Calculated properties

| crystal | symmetry | system | functional | remark | result |
|---|---|---|---|---|---|
| NbN | P-6m2 | Li migration by the interstitial mechanism | PBEsol on r2SCAN geometries | not checked against measurements | migration barrier in all three dimensions 4.96 eV; highest saddle-point energy along the Li diffusion path relative to bulk Li 7.62 eV |
| diffusion of the pair of substitutional As and a vacancy on Si sites along the (113) twin boundary in C54 TiSi2 | - | conventional cell with a the shortest and c the longest edge | RPBE | not checked against measurements | migration energy barrier in the [1-10] direction 1.16 eV; in-plane diffusion barrier normal to [1-10] 1.47 eV; lowest-direction migration energy relative to bulk 0.46 eV; migration barrier in the easiest direction minus the bulk's, plus the segregation energy -1.24 eV |
| WSi₂ | I4/mmm | Ge hopping between interstitial positions | optB86b-vdW on r2SCAN geometries | not checked against measurements | migration energy in the (001) plane 2.10 eV; migration barrier in all three dimensions 2.76 eV |
| diffusion of the pair of substitutional Cl and a vacancy on Si sites along the coincidence interface of C54 TiSi2(001) with Si-terminated 3C-SiC(111) | - | lattice-matched with 3:7 surface cells at a relative rotation of 10.7°, SiC lattice strained 1.6% and 1%, lattice parameters ordered a < b < c | r²SCAN | this method missed its lab check; an idealized interface | migration energy barrier in the [110] direction 2.88 eV; in-plane diffusion barrier normal to [110] 2.88 eV; lowest-direction migration energy relative to bulk 1.73 eV; migration barrier in the easiest direction minus the bulk's, plus the segregation energy -1.28 eV |
| diffusion of the pair of substitutional As and a vacancy on Si sites along the (103)[010] symmetric tilt grain boundary in C11b MoSi2 | - | - | GGA-PBEsol | not checked against measurements | migration energy barrier in the [010] direction 1.62 eV; migration energy barrier in the [-301] direction 2.15 eV; lowest-direction migration energy relative to bulk 0.71 eV; migration barrier in the easiest direction minus the bulk's, plus the segregation energy -0.64 eV |
| RuSi | Pm-3m | Zn hopping between interstitial positions | RPBE on r2SCAN geometries | not checked against measurements | migration barrier in all three dimensions 0.90 eV; highest saddle-point energy along the Zn diffusion path relative to bulk Zn 6.98 eV |
| diffusion of the pair of substitutional Sb and a vacancy on Si sites along the Σ3 (111)[1-10] symmetric tilt grain boundary in fluorite NiSi2 | - | - | GGA-PBEsol | not checked against measurements | migration energy barrier in the [1-10] direction 2.11 eV; migration energy barrier in the [11-2] direction 2.11 eV; lowest-direction migration energy relative to bulk 0.68 eV; migration barrier in the easiest direction minus the bulk's, plus the segregation energy 0.28 eV |
| diffusion of the interstitial N along the coincidence interface of RuAl(110) with Ta-terminated WC-type TaN(0001) | - | 6:10 heterointerface supercell, azimuthal angle 24.7°, misfit strain of 1.6% and -0.5% accommodated in TaN | r²SCAN | this method missed its lab check; an idealized interface | migration energy barrier in the [001] direction 1.94 eV; migration energy barrier in the [1-10] direction 1.94 eV; lowest-direction migration energy relative to bulk -0.03 eV; migration barrier in the easiest direction minus the bulk's, plus the segregation energy -1.58 eV |
| HfC | Fm-3m | Au hopping between interstitial positions | RPBE on r2SCAN geometries | not checked against measurements | migration barrier in all three dimensions 3.18 eV; highest saddle-point energy along the Au diffusion path relative to bulk Au 10.67 eV; relative energy of the true interstitial configuration, referenced to the most stable configuration with the atom on a host site 2.42 eV; activation energy for migration as a true interstitial, with no stop on a host atom's site 0.76 eV |
| Ti2CN | I41/amd | Nb migration by the interstitial mechanism, an ordered alloy | r²SCAN | not checked against measurements | diffusion barrier along [010] 1.71 eV; migration barrier in all three dimensions 2.34 eV; highest saddle-point energy along the Nb diffusion path relative to bulk Nb 10.96 eV; relative energy of the true interstitial configuration, referenced to the most stable configuration with the atom on a host site 1.19 eV; activation energy for migration as a true interstitial, with no stop on a host atom's site 1.15 eV |
| TiN | Fm-3m | vacancy-assisted Sb migration, N-site substitutional–vacancy pair, vacancy also on the N site | PBEsol on r2SCAN geometries | not checked against measurements; activation energies built on it missed their lab check | migration barrier in all three dimensions 3.08 eV; maximum saddle-point energy of the dopant-moving jumps, with the lowest dopant–vacancy pair as zero 2.14 eV |
| NbC | Fm-3m | vacancy-assisted K migration, Nb-site substitutional–vacancy pair, vacancy also on the Nb site | PBEsol on r2SCAN geometries | not checked against measurements; the ideal crystal is unstable in this method; an upper bound; activation energies built on it missed their lab check | migration barrier in all three dimensions 4.49 eV; maximum saddle-point energy of the dopant-moving jumps, with the lowest dopant–vacancy pair as zero 3.78 eV |
| diffusion of the pair of substitutional Mn and a vacancy on Al sites in bulk L12 Al3Sc | - | - | RPBE | not checked against measurements | activation barrier for migration 1.08 eV |
| TiAl₃ | I4/mmm | vacancy-assisted Nb migration, from substitutional Nb on the Al sublattice plus an Al vacancy, the most stable pair having Nb on an Ti site | PBEsol on r2SCAN geometries | not checked against measurements; activation energies built on it missed their lab check | migration energy in the (001) plane 1.47 eV; upper bound on the migration barrier for three-dimensional diffusion 1.98 eV; maximum saddle-point energy of the dopant-moving jumps, with the lowest dopant–vacancy pair as zero 1.47 eV |
| Ta₄N₅ | I4/m | K hopping between interstitial positions | RPBE on r2SCAN geometries | not checked against measurements | migration barrier in all three dimensions 5.01 eV; highest saddle-point energy along the K diffusion path relative to bulk K 9.66 eV |
| boundary diffusion of the substitutional-Si/Rh-site-vacancy pair along the Σ3 (112) symmetric tilt boundary with [1-10] tilt axis in CsCl-type RhAl | - | - | GGA-PBEsol | not checked against measurements; the defect's lowest form includes an antisite, and might come apart; a path might leave an antisite behind | migration energy barrier in the [1-10] direction 3.57 eV; migration energy barrier in the [11-1] direction 3.74 eV; lowest-direction migration energy relative to bulk 0.12 eV; migration barrier in the easiest direction minus the bulk's, plus the segregation energy -1.50 eV |
| Pd₂Si | P-62m | vacancy-assisted Ti migration, Pd-site substitutional–vacancy pair, vacancy also on the Pd site | PBEsol on r2SCAN geometries | not checked against measurements; activation energies built on it missed their lab check | migration energy in the (001) plane 1.53 eV; maximum saddle-point energy of the dopant-moving jumps, with the lowest dopant–vacancy pair as zero 1.53 eV |
| diffusion of the pair of substitutional Cl and a vacancy on Ni sites along the (101) twin boundary in MnP-type NiSi | - | - | r²SCAN | not checked against measurements; a lower path may exist | migration energy barrier in the [-101] direction 2.43 eV |